Task: estimate the HSE06 result for AgSc18Ga5O36 in P-1.
Answer: energy of formation -3.17 eV per atom

Q: What does a search for other structures (r2SCAN, from learned potentials' guesses) give for Li2MgHfZrN4 in P2/c?
A: The height above the crystal of the lowest other structure that a search finds is 45 meV per atom.

Task: estimate the r²SCAN result for ScGeSe in P4/nmm.
Answer: mean surface energy of the equilibrium shape 0.50 J/m², share of the equilibrium shape on its main form of face 53 %, flatness of the equilibrium shape 1.88, elongation of the equilibrium shape 1, sphericity of the equilibrium shape 0.87 and formation energy of a 5 nm particle -1.086 eV per atom

Q: What does r²SCAN give for AlZrTaO6 in P321?
A: The bulk modulus is 227 GPa.

Q: What does the study of doping limits (r2SCAN, against HSE06's band edges) give for Cs4SnSe4 in Pnma?
A: The p-type doping limit above the valence-band top is 0.52 eV, the n-type doping limit below the conduction-band bottom is -0.12 eV and the higher doping limit is 0.52 eV.

Task: estimate the r2SCAN+rVV10 result for the (001) surface of Ag2Mo4S9 in P21.
Answer: surface energy 0.19 J/m²

Q: What does r²SCAN give for Nb4C3 in Cmmm?
A: The energy of formation is -0.63 eV per atom.

Q: What does r²SCAN give for MgHf3N4 in P63/mmc?
A: The bulk modulus is 231 GPa.

Q: What does r2SCAN+U give for Fe13O20 in P21/c?
A: The density is 5.20 g/cm³ and the energy above competing phases is 29 meV/atom.

Task: estimate the r²SCAN result for the (11-20) surface of LaNi2Al3 in P6/mmm (no spin).
Answer: surface energy 1.51 J/m²

Q: What does r2SCAN+rVV10 give for Ti7S13 in P321 (remark: the magnetic order is undecided)?
A: The net moment is 0.10 μB per atom.

Q: What does r2SCANh give for Cu3AuTiTe4 in P-43m?
A: The net moment is 0.00 μB per atom.

Task: estimate the r²SCAN result for the (001) surface of Ti3CO3 in P21/m.
Answer: work function 3.59 eV

Task: estimate the r²SCAN result for WNiPt in Ama2.
Answer: energy of formation -0.21 eV per atom

Task: estimate the r²SCAN result for KSc4SbAs2Te2 in R-3m.
Answer: energy of formation -1.42 eV per atom

Q: What does r²SCAN give for LiNi6Ga5O16 in C2?
A: The net moment is 0.00 μB per atom.

Q: What does r²SCAN give for Sr5NiPd2Zn2 in Cmcm?
A: The bulk modulus is 31 GPa.

Task: estimate the HSE06 result for Zn2SnS4 in I-4.
Answer: theoretical least direct gap 2.63 eV, density 3.94 g/cm³ and energy above competing phases 40 meV/atom

Q: What does r²SCAN give for ZnH(OH) in Pnma?
A: The net moment is 0.00 μB per atom.

Q: What does HSE06, as a correction to r2SCAN give for the (001) surface of Ba3SrCaO(O2)4 in P4/nmm?
A: The electron affinity by HSE06 is 1.47 eV.

Q: What does r²SCAN give for LiCoAl2 in Fm-3m?
A: The density is 4.04 g/cm³, the energy above competing phases is 58 meV/atom, the cohesive energy is 3.68 eV/atom and the states at Fermi level is 0.46 per eV per atom.

Task: estimate the PBEsol result for rhombohedral BiAlO3 in R3c.
Answer: bulk modulus 139 GPa

Task: estimate the r²SCAN result for WRu3 in P63/mmc.
Answer: density 14.40 g/cm³, energy above competing phases -3 meV/atom, cohesive energy 6.77 eV/atom and states at Fermi level 1.00 per eV per atom

Q: What does r²SCAN give for Zr2Ti2N3 in C2/m?
A: The energy of formation is -1.76 eV per atom.